DFT-HSE06 predicts that Mg₂Cd₃Se₂Te₃(010) surface [No. 8] (4.5 Å thick film) has an ionization potential of 6.27 eV.
DFT-r2SCAN predicts that Pb₅Se₃Te₂(010) surface [No. 71] (12.5 Å thick film) has an ionization potential of 4.56 eV.
DFT-r2SCAN predicts that the (010) surface of Cd3Se2Te [Imm2] (6.6 Å film) has an ionization potential of 5.51 eV.
SG4 gives the (010) surface of LaY3S6 [P21/m] (6.0 Å film) an ionization potential of 5.70 eV.
r2SCAN+D3(BJ) predicts that MgCdZnSe₃(10-10) surface [No. 186] (10.8 Å thick film) has an ionization potential of 5.92 eV.
DFT-HSE06 gives the (010) surface of In2Ga2P3As [Cm] (10.1 Å film) an ionization potential of 5.65 eV.
TASK gives a 2D sheet of Mg₂SeI₂ an ionization potential of 6.61 eV.
DFT-r2SCAN predicts that AuGaSe₂(101) surface [No. 84] (17.6 Å thick film) has an ionization potential of 6.14 eV.
DFT-PBEsol predicts that Ga₃AlP₂Sb₂(11-20) surface [No. 160] (8.2 Å thick film) has an ionization potential of 4.96 eV.
r2SCAN+D4 gives MgCd₂Hg₂S₅(100) surface [No. 119] (6.2 Å thick film) an ionization potential of 5.79 eV.
DFT-HSE06 gives Ag₂AlBSe₄(100) surface [No. 82] (5.8 Å thick film) an ionization potential of 6.44 eV.
vdW-DF-cx gives the (110) surface of SrHOI [Pnma] (9.2 Å film) an ionization potential of 5.46 eV.
DFT-PBEsol predicts that a (100)-cut slab of K₂CdGeSe₄ (thickness: approx. 8 Å, indexing: ordered cell, substitution: Te for outermost Se) has an ionization potential of 5.20 eV.
HLE16 gives tetragonal scheelite BiVO₄(101) surface (4.7 Å thick film) an ionization potential of 8.06 eV.
DFT-r2SCAN predicts that Cs₂IrClBr₅(100) surface [No. 107] (11.0 Å thick film) has an ionization potential of 6.13 eV.
r2SCAN+rVV10 gives a sheet of Sn2S3Se [P-1] (2 layers) an ionization potential of 6.80 eV.